Compound; Symmetry; Case; Method; Remark; Result
1st TS of Y-O scission in Y2O3 wet etching (etchant H3PO4, water solvent, cluster model Y(OH)F(H2O)-OY(OH)2(H2O)); -; "3 further explicit waters, etchant at 1 mol/L, a path on which the metal first binds the new group; at this point: Y-O forms"; B3LYP-D4/C-PCM; -; imaginary frequency (absolute value) 88 cm⁻¹
ordered GeSe0.75S0.25; P-1; Au replacing Ge, an ordered alloy, on the 2i site with 1 S + 2 Se neighbours at a mean 2.53 Å, with the pure elements as reservoirs; HSE06; not checked against measurements; "formation energy with the Fermi level at midgap 0.64 eV; ground-state defect charge for EF − EV = Eg/2 -1 e; formation energy E_f of the defect with charge 0 for a Fermi level at the top of the valence band 1.20 eV; formation energy E_f of the defect with charge -1 for a Fermi level at the top of the valence band 1.37 eV; formation energy E_f of the defect with charge -3 for a Fermi level at the top of the valence band 3.86 eV"
germanium-I; -; substitutional Ni impurity, in its lowest form at each charge; HSE06; the spin is unsure; "relaxation volume for q = -1, EF at the VBM -6.5 Å³; charge-state -1 relaxation volume, Fermi level pinned to the conduction band edge -14.6 Å³; (dE_f/dε_∥)_min over orientations, (001) biaxial strain, tension positive, q = -1, EF = E_VBM -65 meV/%; maximum dE_f/dε over defect orientations for biaxial tensile strain in the (001) plane, q = -1, EF at the VBM 90 meV/%; strain sensitivity of the defect formation energy under [110] uniaxial tensile stress, signed minimum over orientations (q = -1, Fermi level at VBM) -64 meV/%; upper limit over orientations of the formation energy vs. tensile strain slope, uniaxial stress along [110], charge -1, Fermi energy at the valence band edge 44 meV/%"
the aqueous oxidation of the Si-As bond of SiH2(OH)-AsH2 (a cluster model of arsenic-doped silicon) by ClO⁻; -; 3 further explicit waters, etchant at 1 mol/L, one-step oxidation; ωB97M-V/C-PCM//B3LYP-D4; this method missed its lab check; "Gibbs free energy of the reactant complex relative to the separated reactants at 25 °C 16.2 kJ mol⁻¹; Gibbs energy of the transition state relative to the separated reactants (Si-O forms, As-O forms, Si-As breaks and O-Cl breaks, 25 °C) 34.2 kJ/mol; relative Gibbs energy of the post-reaction complex (25 °C, separated reactants as zero) -350.7 kJ mol⁻¹"
amorphous phase of In-Ga-Zn-O with 4:1:1 cation stoichiometry; -; "Ga atom (bonded to 4 O; 3.96 Å from the defect) at an O vacancy (charge 0; the missing O was bonded to 3 In; nearest metals In at 1.5 Å, In at 2.3 Å, In at 2.8 Å, In at 3.8 Å and In at 3.9 Å)"; r2SCAN; "not checked against measurements; a learned potential made the glass; includes a lasting rearrangement of the glass; with the core hole its sign may differ"; "initial-state ΔBE(Ga 1s) vs. the Ga mean in the defect-free film -0.20 eV; ΔEB(Ga 1s, initial state) with respect to the same site in the defect-free cell -0.33 eV"
SiFI3(a) → SiI3(a) + F(a) on the Si-terminated (110) face of Mo5Si3; -; -; RPBE//rev-vdW-DF2; "the path may rise further; only an estimate, as no saddle converged; further bonds break past the saddle"; transition-state energy referenced to the vapour-phase reactant 0.48 eV
α-cristobalite SiO2(101) with 4.9 single silanols per nm²; -; band of the N-H stretch of NH bonded to Hf and N (one mode per cell) at the reacting site after the step O-HfCl3* + Me2NNH2 → O-HfCl2(NHNMe2)* + HCl (earlier: HfCl4 binds at O-H and loses Cl as HCl), 1.6 nm² cell; PBEsol; "such values missed their lab check in r2SCAN+rVV10; the product may have lower forms"; harmonic vibrational frequency 3405 cm⁻¹
a free-standing (001) film of 6 cation layers cut from polar orthorhombic (Pca21) ZrO2; -; polar axis c, with 1 H2O taken up on each face per 27 Å² cell, faces named by its polarization as cut; HSE06 on r²SCAN+rVV10 geometries; "the same calculation in r2SCAN+rVV10 missed its lab check; the film left that phase as it relaxed, and what it became depends on the search; rough, as the bare film leaves this phase"; integral adsorption energy per H2O, starting from the uncovered film (negative for exothermic uptake) -1.484 eV
amorphous phase of Zn2SiO4; -; reaction Zn-O + H2 → Zn-H + H-O of one molecule with one Zn-O bond, at one 2.07 Å bond picked as typical, with the attacked Zn bonded to 5 O, and the leaving O to 1 Si and 3 Zn at angles of 96°, 117° and 121° to the bond; PBE0-D3(BJ) on r²SCAN+rVV10 geometries; "a learned potential made the glass; reducing the cations instead may be far more favourable"; calculated Γ–Γ gap of the periodic cell in the product configuration 4.73 eV
MFM capacitor at V = 0 (film: Pca21 Hf0.5Zr0.5O2 (001), both electrodes: TiN (111) with Ti termination); -; 8 cation planes thick, ordered alloy, rock-salt TiN strained to fit the film, single domain, polarization counted from cubic fluorite, with Sn in place of all the outermost cations at its top interface; RPBE on r²SCAN+rVV10 geometries; "not checked against measurements; an interface reacted; such voltages were far off in lab checks, mostly with the wrong sign"; top-minus-bottom electron barrier asymmetry at D = 0, expressed as a voltage 1.54 V
step CH3CH2OH* → CH2CH2OH* + H* on TMM-precovered Ru(0001) (2.9 TMM/nm²); -; 1.02 nm² cell, tmm: trimethylenemethane; r²SCAN+rVV10//rev-vdW-DF2; "the same calculation in rev-vdW-DF2 missed its lab check on clean surfaces' barriers; it binds differently on the clean surface"; difference in gas-referenced transition-state energy between the covered and clean surfaces (covered − clean) 1.16 eV
a-SiO2-coated a-InGaZnO4; -; "In atom (bonded to 3 O at 2.00 to 2.27 Å and 1 N at 2.09 Å; bonded to the added N; 0.1 Å into the amorphous SiO2 from the interface) at an O vacancy with added N (charge -1; 1.3 Å into the amorphous InGaZnO4 from the interface) in a stack"; PBEsol ΔSCF on HSE06 geometries; "atoms' shifts narrowly missed their lab check; one small model of the interface"; "XPS binding-energy shift of In 3d from the same atom's defect-free value -0.45 eV; In 3d binding-energy shift excluding final-state screening, vs. the same atom with no defect -0.29 eV; final-state contribution to the In 3d core-level shift relative to the same atom without the defect -0.16 eV"